Calculated properties

When the reaction S-H* + Ti(NMe2)4 → S-Ti(NMe2)3* + HNMe2 (first ligand exchange) on Ge(100)-(2×1) with SH-Ge-Ge-H dimers, all oriented the same way along the row (1.28 nm² cell) is calculated with HSE06-D3(BJ)//r2SCAN+rVV10 (remark: r2SCAN+rVV10 missed its lab check on barriers; no saddle was found; the barrier from the intact adsorbed state is unknown), the overall activation energy, largest rise from any state to a later one, with desorption included is 0.48 eV.
We ran rev-vdW-DF2 on bulkward diffusion of B at C54-phase TiSi2(131) (Si/Ti termination) (axes a < b < c, 1.4 B atoms/nm², from its most stable site on the surface to that up to 2.15 Å deep) (remark: not checked against measurements; a lower minimum on the outer side makes the barrier from there higher; the saddle leads to a state with a displaced host atom) and found that its ZPE-uncorrected overall barrier is 0.40 eV, its ZPE(TS) − ZPE(IS) is -0.02 eV and its frequency factor at 300 °C is 7e+12 s⁻¹.